Computed values

Task: estimate the GGA-PBEsol result for CaCuSn in Imm2 (r2SCAN structure, axes a < c < b).
Answer: average Fermi velocity 5.17 ×10⁵ m/s